TASK gives Si substituting for Al in AlB2N3 [P63mc] (25% Si) a net spin moment of the cell of 1 μB and a largest spin moment on one atom of 0.196 μB.